crystal	symmetry	theory	remark	energy of mixing from BaO and BaS in the F-43m structure [meV/atom]
Ba₄SO₃	P-43m	WC	doubtful: it includes the strain energy of another functional's geometry	47.12
Ba₂SO	P-4m2	HSE06	-	56.29